glassy InGaZnO4, O atom (bonded to 1 In, 1 Ga and 1 Zn; 2.80 Å from the defect) at an O vacancy holding one H (charge -1; as H on metal; the missing O was bonded to 1 In, 1 Ga and 1 Zn; nearest metals In at 1.5 Å, Ga at 1.6 Å, Ga at 2.6 Å, Ga at 3.5 Å and Ga at 3.6 Å) | DFT-r2SCAN (remark: not checked against measurements; a learned potential made the glass; the structure isn't a minimum in HSE06; metals trap two of the electrons, and in HSE06 such forms are almost never as stable as charge +1; without the cell's charged background, about 0.2 eV higher per unit of positive charge; with the core hole its sign may differ) | O 1s XPS binding energy shift (initial-state approximation) referenced to the mean of all O sites in the defect-free film -0.45 eV | ΔEB(O 1s, initial state) with respect to the same site in the defect-free cell -0.17 eV